DFT results

When HfCl4 adsorbed on a full inhibitor layer of 2,2,6,6-tetramethyl-3,5-heptanedione (enol) (bound by Hthd + OH* → C11H19O2* + H2O; 1.4 per nm²), less one molecule per cell, on a-SiO2 slab with 4.1 surface OH per nm² (cell footprint 1.45 nm²) is calculated with r2SCAN+rVV10 (remark: not checked against measurements; one patch of a glass that a learned potential made; the slab has a lower form), the molecular ΔE_ads (negative for binding) is -1.45 eV.